DFT results

## sellaite (magnesium difluoride), S_F defect
HSE06 results
distance between S and its nearest neighbor F in the +5 charge state: 1.61 angstrom
off-center distance of the S dopant, charge state +5: 1.76 angstrom
distance between S and its nearest neighbor F in the +4 charge state: 1.58 angstrom
off-center distance of the S dopant, charge state +4: 1.63 angstrom
distance between S and its nearest neighbor F in the +3 charge state: 1.60 angstrom
off-center distance of the S dopant, charge state +3: 1.58 angstrom